Computed values

r²SCAN gives Co24Pt5 (space group I-43m, no. 217) a theoretical band gap of 0.00 eV.
HSEsol gives La17MnSn6O36 (space group P1) a theoretical band gap of 1.44 eV.
HSE predicts that SrThN2 (space group R-3m, no. 166) has a theoretical band gap of 1.90 eV.
r2SCAN+rVV10 predicts that Mg4TeSe3 (space group Pmn21, no. 31) has a theoretical band gap of 3.18 eV.